Calculated properties

At the DD-r²SCAN level, a substitutional carbon impurity at the nitrogen site paired with a substitutional boron impurity at the silicon site in β-Si3N4 [P63/m, #176] (N site type: 3 × Si at mean 1.74 Å, spin polarization 1 μB at q = -1 and 0 μB at q = -2, metastable minimum used for q = -1) (remark: the pair isn't bound at some charges; such values missed their lab check) shows a full width at half maximum of the emission band at 0 K for electron capture at charge -1 of 0.63 eV and a luminescence band width at 0 K for capture of a hole by the defect with charge -2 of 0.65 eV.

At the HISS level, a substitutional bismuth impurity at the gallium site in GaAs (gallium arsenide) (spin magnetic moments of 0 and 1 μB in charge states +2 and +1, respectively) (remark: such values missed their lab check) shows a full width at half maximum of the emission band at 0 K for electron capture at charge +2 of 0.14 eV and a luminescence band width at 0 K for capture of a hole by the defect with charge +1 of 0.13 eV.

According to DD-r²SCAN, the oxygen vacancy paired with a substitutional lanthanum impurity at the aluminum site in α-Al2O3 (spin magnetic moments of 1 and 0 μB in charge states +3 and +2, respectively) (remark: such values missed their lab check) has a full width at half maximum of the emission band at 0 K for electron capture at charge +3 of 0.82 eV.

According to DD-r²SCAN, a substitutional iron impurity at the zinc site in ZnTe (zinc telluride) (spin magnetic moments of 4 and 3 μB in charge states 0 and -1, respectively) (remark: such values missed their lab check) has a full width at half maximum of the emission band at 0 K for electron capture at charge 0 of 0.12 eV and a luminescence band width at 0 K for capture of a hole by the defect with charge -1 of 0.12 eV.